Simulation summary

kyawthuite (bismuth antimonate) by r²SCAN => top Γ-point phonon frequency ν_max with the long-range dipole-dipole (LO-TO) correction 777 cm^-1
ilmenite-type manganese titanate by revPBE+D3 (remark: D3 may have made this false) => top Γ-point phonon frequency ν_max with the long-range dipole-dipole (LO-TO) correction 672 cm^-1
germanium (Ge) by OFR2 (remark: the same as without the splitting, since it has no polar mode) => top Γ-point phonon frequency ν_max with the long-range dipole-dipole (LO-TO) correction 295 cm^-1; vs measured: zone-centre LO phonon 301 cm⁻¹ (diamond, 298 K)
Ti₃GeC₂ MAX phase by optB86b-vdW (remark: the same as without the splitting, since it is a metal in optB86b-vdW) => top Γ-point phonon frequency ν_max with the long-range dipole-dipole (LO-TO) correction 669 cm^-1
monoclinic gallium(III) sulfide by revPBE => top Γ-point phonon frequency ν_max with the long-range dipole-dipole (LO-TO) correction 405 cm^-1; vs measured: Ga2S3 (γ, F-43m): zone-centre LO phonon 10.8 THz (298 K, infrared reflectivity)
stannite-type CZTSe by revPBE (remark: the same as without the splitting, since it is a metal in revPBE) => top Γ-point phonon frequency ν_max with the long-range dipole-dipole (LO-TO) correction 208 cm^-1
galena (lead(II) sulfide) in Fm-3m, #225 by r²SCAN+D4 => top Γ-point phonon frequency ν_max with the long-range dipole-dipole (LO-TO) correction 223 cm^-1, ωLO(Γ) 223 cm^-1; vs measured: zone-centre LO phonon 212 cm⁻¹ (single crystal, 298 K, infrared reflectivity oscillator fit)
cubic STO in Pm-3m, #221 by r²SCAN0 => top Γ-point phonon frequency ν_max with the long-range dipole-dipole (LO-TO) correction 807 cm^-1
KPb2Cl5 in P21/c by B3LYP => top Γ-point phonon frequency ν_max with the long-range dipole-dipole (LO-TO) correction 222 cm^-1
pyrope garnet Mg₃Al₂Si₃O₁₂ by revPBE => top Γ-point phonon frequency ν_max with the long-range dipole-dipole (LO-TO) correction 1005 cm^-1
ZrS3 in P21/m by r²SCAN => top Γ-point phonon frequency ν_max with the long-range dipole-dipole (LO-TO) correction 541 cm^-1
Ta3N5 in Cmcm by r²SCAN => top Γ-point phonon frequency ν_max with the long-range dipole-dipole (LO-TO) correction 962 cm^-1